1. cubic perovskite CsCaCl3 (Pm-3m), -3% biaxial strain in the (110) plane: r²SCAN+rVV10 calculated VBM–CBM gap 6.0 eV
2. Cs3RbCl4 (Cmmm): PBE (remark: doubtful) directional harmonic mean hole mass ⟨1/m_h*⟩⁻¹ 1.567 m_0
3. Sn2AsBr (Amm2): r²SCAN+rVV10 heat of formation -0.2 eV per atom
4. 15R-SiC (R3m), -1% biaxial strain in the (0001) plane: AM05 calculated VBM–CBM gap 1.8 eV [experiment: unstrained SiC (15R, R3m): band gap = 3.02 eV]